DFT results

initially clean Pt(111) after adsorption of 15.0 Br atoms per nm², removal of one surface atom as PtBr2(g), 0.80 nm² cell / RPBE//r²SCAN+rVV10 (remark: not checked against measurements; a rebuilt layer, which a real surface needn't reach; an upper bound) / E$_{removal}$ (easiest site found, any ligands from the surface) 0.78 eV
diamond cubic silicon, B substitutional, in its lowest form at each charge / HSE06 / one third of the trace of the isotropic elastic dipole tensor, Tr(P)/3, in the -1 charge state with the Fermi energy at the valence-band edge (positive if the defect expands the lattice) -11.2 eV
AlTi$_{2}$C (space group P6$_{3}$/mmc, hexagonal), B at an interstitial site, most stable site, B next to 3 Al / r2SCAN (remark: rough, from a coarse k-mesh) / Ω$_{rel}$ -3.2 Å3
molybdenum disilicide (MoSi$_{2}$) (space group I4/mmm, tetragonal), (112) facet, outer planes as cut: Mo/Si/Si/Mo at depths of 0.0/0.6/1.3/2.0 Å, axes: 3.2 × 3.2 × 7.9 Å / optB88-vdW//rev-vdW-DF2 (remark: not checked against measurements) / surface formation energy (at mid-range chemical potentials) 3.0 J m⁻²
initially bare rutile SnO2(110), after adsorbing 1.6 HCl per nm², 1.29 nm² cell / HSE06//r²SCAN+rVV10 (remark: sensitive to the slab's thickness) / valence band edge of the top half of the slab, referenced to the vacuum level -8.75 eV / E$_{CBM}$ − E$_{vac}$ for the slab's top half -6.12 eV
am-InGaZnO$_{4}$, O atom (bonded to 1 In, 1 Ga and 2 Zn; 2.76 Å from the defect) at an O vacancy (charge 0; the missing O was bonded to 1 In, 1 Ga and 2 Zn; nearest metals In at 1.7 Å, Zn at 1.9 Å, Zn at 2.1 Å, Ga at 2.6 Å and In at 3.3 Å) / r2SCAN (remark: such values missed their lab check; a learned potential made the glass) / nuclear quadrupole coupling constant C_Q of ¹⁷O -3.52 MHz / asymmetry η$_{Q}$ of the quadrupole coupling tensor 0.49
W-doped SnO$_{2}$ (P42/mnm, 2.08% of Sn sites substituted, 5.7×10²⁰ cm⁻³), periodic array of neutral dopants, at the undoped r2SCAN lattice, no spin-orbit coupling / TASK on r²SCAN geometries (remark: not checked against measurements; dopant states pin the Fermi level, so the carrier count is an estimate) / conduction band velocity normalized to the undoped band's at the level one electron per dopant would reach (corrected for the dopant array's band folding) 0.97 / spectral weight of the unfolded conduction band at the level corresponding to one electron per dopant 92 % / W character of the conduction band at the Fermi level corresponding to one electron per dopant 2.4 % / projected weight of the undoped conduction band on the atom to be replaced, at the level one electron per dopant would reach 1.2 %
Si$_{30}$C$_{10}$O$_{55}$H$_{30}$ model of organosilicate glass (SiCOH) with a methyl-to-silicon ratio of 1:3, one HF molecule, at one cell's lowest site, centred 2.45 Å from the nearest atom of the undisturbed glass, closest contact H to O 1.64 Å / PBE0-D3(BJ) on r²SCAN+rVV10 geometries (remark: not checked against measurements; the glass is a bond-switching model) / insertion energy (from the gas phase, negative when bound) -0.43 eV
amorphous Si$_{3}$N$_{4}$ surface with 4.3 NH$_{2}$ nm⁻² and 4.3 NH nm⁻², tetrakis(dimethylamido)hafnium adsorbed on a full inhibitor layer of acetic acid (bound by AcOH + NH2* → C2H3O2* + NH3; 4.3 per nm²), less one molecule per cell,, 1.16 nm² cell / r²SCAN+rVV10 (remark: one patch of a glass that a learned potential made; the slab has a lower form) / closest Hf···O contact, Hf of the molecule to O of an inhibitor 2.36 angstrom / height of the precursor Hf atom above the topmost heavy atom of the undisturbed layer 1.8 angstrom / Q$_{Bader}$(adsorbate) 0.02 e
amorphous Al2O3 with 7.2 OH per nm², reaction MoCl5 → MoCl4* + Cl* at a full inhibitor layer of bis(dimethylamino)dimethylsilane (bound by SiMe2(NMe2)2 + H* → SiC4H12N* + C2H7N; 1.8 per nm²), less one molecule per cell,, 1.11 nm² cell, gas at 10 Pa / transition-state theory on optB88-vdW//r²SCAN+rVV10 (remark: not checked against measurements; one patch of a glass that a learned potential made; the slab has a lower form; with estimated vibrations) / base-10 logarithm of the unimolecular rate constant from the adsorbed state in s⁻¹ at 400 °C 4.7
second transition state in the aqueous cleavage of the Ge-Ge bond of Ge(GeH3)(OH)2-GeH3 (a cluster model of germanium) by F⁻, 3 further explicit waters, etchant at 1 mol/L, direct path with no adduct; at this point: H transfer / B3LYP-D4/C-PCM / Ge–Ge distance to the leaving group 4.093 angstrom / imaginary frequency (absolute value) 1409 cm⁻¹
noncrystalline SiO$_{2}$ surface with 4.1 OH per 100 Å², etch step (*O)3SiF + NH3(g) → (*O)2SiF(NH2) + *OH (NH3 breaking the Si-O back bond), at the Si that starts bonded to F at 1.58, O at 1.60, O at 1.61 and O at 1.63 Å, whose 1.61 Å bond breaks, 1.45 nm² cell / HSE06-D3(BJ)//r²SCAN+rVV10 (remark: r2SCAN+rVV10 missed its lab check on barriers; a higher saddle may lie on the way; one patch of a glass that a learned potential made; one site of one small amorphous model; the reference surface relaxed to a lower form; the surface is metastable, as it has a lower form) / barrier height ΔE‡ above the adsorbed pre-reaction complex 1.08 eV / TS energy relative to isolated reactants 0.41 eV / E$_{a}$ (reverse) 1.16 eV
monoclinic P21/c phase of ZrO$_{2}$ with 12.5% of its cations replaced by La, one adjacent cation plane after another along the c axis of the polar phase, and 3.12% of its O atoms removed for charge neutrality, stress-free, Zr28La4O62 cell / r²SCAN+rVV10 (remark: not checked against measurements) / isotropic aggregate bulk modulus, (K$_{V}$ + K$_{R}$)/2 153 GPa / polycrystalline shear modulus in the Hill approximation 79 GPa
interstitial H in amorphous In-Ga-Zn oxide (In:Ga:Zn = 2:1:3), mean over 5 sites with 1 In + 2 Zn around the hydroxyl's O, Fermi level at the conduction band minimum, against ½H2 / HSE06 (remark: a learned potential made the glass; not checked against measurements) / energy required to form the defect in charge state +1 -0.91 eV
clean Ru(0001), reaction HfCp(NMe2)3 → C11H22HfN3* + H* (by C-H scission; HfCp(NMe2)3 = (cyclopentadienyl)tris(dimethylamido)hafnium) at a full inhibitor layer of bis(dimethylamino)dimethylsilane (bound by SiMe2(NMe2)2 → SiC6H17N2* + ½ H2; 1.9 per nm²), 1.57 nm² cell, gas at 10 Pa / transition-state theory on optB88-vdW//r²SCAN+rVV10 (remark: not checked against measurements; an unconfirmed saddle; the inhibitors move aside, over an unknown barrier; with estimated vibrations) / Arrhenius activation energy for reaction from the adsorbed state (250 °C) 1.03 eV / base-10 logarithm of the unimolecular rate constant from the adsorbed state in s⁻¹ at 250 °C -1.5 / log10 of the backward rate constant (s⁻¹) at 250 °C 7.6 / base-10 logarithm of the reactive sticking coefficient, 250 °C -12.5
Sc-substituted Pbca ZrO$_{2}$ (antipolar orthorhombic), Sc/(all cations) = 6.25%, compensating O vacancy site fraction = 1.56%, clamped to the polar phase's (111) plane at 0% biaxial strain, in its own lowest orientation, one quasi-random Zr30Sc2O63 cell / r²SCAN+rVV10 (remark: not checked against measurements) / energy referenced to the polar Pca21 film -10.1 meV per formula unit